First-principles data

compound; symmetry; case; theory; remark; result
gaseous NEtMe2; -; name: ethyldimethylamine; r2SCAN-D4//ωB97X-D3(BJ); this method's mean absolute error is over its lab check's limit; vertical ionization energy 8.09 eV
NiAl; Pm-3m, no. 221; nickel-on-aluminum antisite; RPBE + dilute-defect thermodynamics with r2SCAN vibrations; not checked against measurements; "log10 of the equilibrium defect site fraction (per lattice site) at 400 °C, on-stoichiometry -5.2; log₁₀ of the thermal-equilibrium defect concentration per lattice site at 400 °C for an 0.2 at.% Al excess -10.3; log₁₀ of the thermal-equilibrium defect concentration per lattice site at 400 °C for an 0.2 at.% Ni excess -2.7"
4H-SiC (space group P6₃mc) with 1.56% of the C atoms replaced by Sb (7.6×10²⁰ cm⁻³); -; periodic array of neutral dopants, site beside 4 Si (hexagonal), at the undoped r2SCAN lattice, site symmetry 3m, no spin-orbit coupling; LAK on r2SCAN geometries; "not checked against measurements; another form is close in energy, and other methods may prefer it; the valence band edge is ill-defined"; "theoretical mean energy of the Sb p level in the gap (above the valence band edge) 0.040 eV; theoretical bottom of the Sb p level in the gap (above the valence band edge) -0.26 eV; theoretical top of the Sb p level in the gap (above the valence band edge) 0.36 eV; filling fraction of the gap level with Sb p character 100 %; share on Sb of the Sb p level in the gap 29 %"
bare Pt(111); -; "reaction C2H5O* → C2H4O + H* at a full inhibitor layer of ethanol (bound by EtOH → C2H5O* + ½ H2; 4.2 per nm²), 1.67 nm² cell"; RPBE//r2SCAN+rVV10; "r2SCAN+rVV10 missed its lab check on layers' densities and losses; other bonds change too"; "reaction barrier 0.91 eV; reaction energy to the adsorbed products 0.60 eV; ΔEr (gaseous product desorbed) 0.53 eV; energy of desorption of the volatile product -0.07 eV"
hydrogen–neon neutral-atom pair in isolation; -; lowest electronic state found, head-on collision, by centre-of-mass energy; scalar-relativistic MP2; not checked against measurements; "minimum approach distance at an energy of 1 eV 1.449 Å; minimum approach distance at an energy of 3 eV 1.070 Å; minimum approach distance at an energy of 10 eV 0.671 Å; minimum approach distance at an energy of 30 eV 0.4734 Å; minimum approach distance at an energy of 100 eV 0.3112 Å; minimum approach distance at an energy of 300 eV 0.1886 Å"
Al_4 on single-layer WS2; -; lowest form found, unreacted with the surface; r2SCAN+rVV10 in VASP; this method missed its lab check; binding energy per atom relative to free atoms (positive = bound) 2.06 eV
argon–mercury neutral-atom pair in isolation; -; lowest electronic state found, spin-unrestricted; scalar-relativistic r2SCAN; -; "⟨S²⟩ at 0.7 Å 0.00; ⟨S²⟩ at 0.8 Å 0.00; ⟨S²⟩ at 0.9 Å 0.00; ⟨S²⟩ at 1 Å 0.00; ⟨S²⟩ at 1.1 Å 0.00; ⟨S²⟩ at 1.2 Å 0.00"
one Sc atom on unsupported monolayer h-BN with a four-atom pore (one B and its three neighbours missing); -; -; HSE06+rVV10 on r2SCAN+rVV10 geometries; the same calculation in r2SCAN+rVV10 missed its lab check; "binding strength at the deepest site, measured from the isolated atom (positive if bound) 2.50 eV; energy relative to an adatom on the pristine sheet at its deepest site -2.22 eV"
gas-phase dissociative ionization e⁻ + Mo(OMe)4 → Mo(OMe)3 + OCH3⁺ (rearranged) + 2 e⁻; -; -; r2SCAN-D4//ωB97X-D3(BJ); "not checked against measurements; a ground state's spin is unsure"; thermodynamic threshold (T = 0 K) 10.55 eV
bond-breaking step CH3CHCH2* → CH2CHCH2* + H* on oxygen-precovered iridium (211), 3.7 O nm⁻²; -; 1.09 nm² cell; RPBE//rev-vdW-DF2; not checked against measurements; ΔE_rxn (species adsorbed separately) 0.15 eV
TiSi2; Fddd, no. 70; vacancies created by randomly removing Si atoms, 6.2 per 100 lattice sites, or 9% of the Si sites; r2SCAN on PBEsol geometries; -; N(EF) 0.47 states/(eV atom)
β-Si3N4; P6_3/m, no. 176; complex of an oxygen interstitial and boron replacing silicon, charge -1, atom: N with 1 O at 1.52 Å, 1 B at 1.65 Å and 2 Si at 1.79 to 1.87 Å, 1.5 Å from the defect; r2SCAN meta-GGA; -; "net Bader charge on N in the ground state -1.47 e; defect-induced change in the Bader charge on nitrogen 0.84 e"
substitutional nitrogen impurity (N_O) in amorphous InGaZnO4 prepared by melt quenching at 270 K/ps; -; at an O site originally bonded to Zn at 1.89 Å, Zn at 1.95 Å, Zn at 2.10 Å, In at 2.17 Å, Fermi level at the conduction band minimum, against ½N2 and ½O2; HSE06 hybrid DFT; "a learned potential made the glass; not checked against measurements, and a related check on crystals missed; one site in one model"; "formation energy at charge +1 5.34 eV; formation energy at charge -1 3.35 eV"
reaction Mo(CH2CHCH2)Cp(CO)2* + O* → MoCp(CO)2* + CH2CH(CH2)O* on Mo(321); -; -; harmonic transition-state theory on RPBE//rev-vdW-DF2; "the barrier may be far too high, as the path may not begin at the reactant's lowest pose; only an estimate, as no saddle converged"; "log10 of the forward rate constant in s⁻¹ at 200 °C, per site at unit coverages -15.2; log10 of the forward rate constant in s⁻¹ at 300 °C, per site at unit coverages -10.2; log10 of the forward rate constant in s⁻¹ at 400 °C, per site at unit coverages -6.6; log10(k_rev/s⁻¹) at 300 °C, per site at unit coverages -9.1"
otherwise H-covered Si(001)-2×1; -; band of the antisymmetric deformation of SiH3 bonded to Ge (2 modes per cell) at the reacting site after the step SiH3CH3(g) → SiH3* + CH3* (at the two atoms of one dimer (bare Ge and bare Ge)), 2.4 nm² cell; rev-vdW-DF2; the product may have lower forms; ω_harm (intensity-weighted mean) 906 cm^-1
zircon-type HfSiO4; -; hafnium vacancy, charge +2, spin 1, about C2 symmetry, nucleus: O with 1 Si at 1.60 Å and 2 Hf at 2.14 to 2.29 Å, 2.78 Å from the atom with the most spin, mean of 2 alike; HSE06 hybrid DFT; the state is in doubt; "¹⁷O HFC principal value Aii (lowest in magnitude) 1.45 MHz; principal component of A(¹⁷O) with the second-largest magnitude 1.54 MHz; ¹⁷O principal hyperfine coupling constant (largest in magnitude) -5.19 MHz; core spin-polarisation contribution to A_iso(¹⁷O) 1.73 MHz"
monoclinic ZrO2; P2_1/c, no. 14; copper replacing zirconium, charge +1, spin 1, about C1 symmetry, nucleus: O with 3 Zr at 2.04 to 2.19 Å, 2.85 Å from the atom with the most spin; HSE06 hybrid DFT; a lower, rearranged state exists; "a_iso(¹⁷O) -2.29 MHz; anisotropic ¹⁷O hyperfine coupling constant b (A∥ = a + 2b) -2.26 MHz; ¹⁷O quadrupole coupling constant 1.52 MHz; nuclear quadrupole coupling asymmetry η 0.77; spin density integrated over the atom's Voronoi cell 0.024 electrons; s-projected spin magnetization within the atom's PAW sphere 0.001 electrons"
the reaction HCO* → CH* + O* on Si-terminated PtSi(011) (axes b < a < c); -; -; harmonic transition-state theory on rev-vdW-DF2; this method missed its lab check on barriers; "200 °C forward rate constant, log10(k/s⁻¹) 0.4; 300 °C forward rate constant, log10(k/s⁻¹) 2.7; 400 °C forward rate constant, log10(k/s⁻¹) 4.3"
TiBr4 on an isolated monolayer of MoS2; -; coverage 0.72 per nm², intact; r2SCAN+rVV10; -; "net Bader charge of the adsorbate 0.01 e; vacuum-level change caused by the adsorbate -0.03 eV"
bare Ru(0001); -; "MoO2Cl2 adsorbed on a full inhibitor layer of (dimethylamino)trimethylsilane (bound by SiMe3(NMe2) → SiC5H14N* + ½ H2; 1.9 per nm²), 1.57 nm² cell"; r2SCAN+rVV10; "not checked against measurements; it binds more strongly between the inhibitors"; molecular adsorption energy, E(surface + molecule) − E(surface) − E(molecule) -1.32 eV
gaseous GaCl2(acac); -; acac: acetylacetonato; PBE0-D3(BJ); -; "permanent electric dipole moment 6.73 D; E_HOMO -7.82 eV; theoretical HOMO–LUMO gap 5.47 eV; E_ZPVE 304.9 kJ mol⁻¹; S°(298 K) 460 J/(mol K); strongest IR band position (harmonic) 1640 cm^-1"
2H-MoSe2; P63/mmc; C on Se's site; DD-RSH-CAM; a further charge may be stable; "upper limit of the stable charge-state range 0.00 e; lowest stable net charge -1 e"
clean Cu(111) surface; -; "surface Cu atom (bonded to 9 Cu, and to Cl and Al of the adsorbate; 0.1 Å above the adsorbate-free surface's top heavy atom) beside intact adsorbed AlMe2Cl, coverage 1.14 per nm²"; RPBE ΔSCF on r2SCAN+rVV10 geometries; its lab check passed, but had no case like this; "Cu 2p3/2 core-level binding energy relative to EF (calibrated against one experimental peak) 932.69 eV; Cu 2p3/2 relative binding energy (substrate line set to zero) -0.12 eV"
an isolated pair of neutral N and Cs atoms; -; lowest electronic state found, classical scattering by the repulsive part of the potential, by centre-of-mass energy; scalar-relativistic CCSD(T); not checked against measurements; "momentum-transport cross section for collisions at 100 eV 3.14 Å²; momentum-transport cross section for collisions at 300 eV 1.85 Å²; momentum-transport cross section for collisions at 1000 eV 0.878 Å²; momentum-transport cross section for collisions at 3000 eV 0.391 Å²"